At the DFT (r2SCAN) level, CaMgIn4O8 (space group Pm) shows an average high-frequency dielectric constant of 3.796 and a directionally averaged long-wavelength refractive index of 1.948.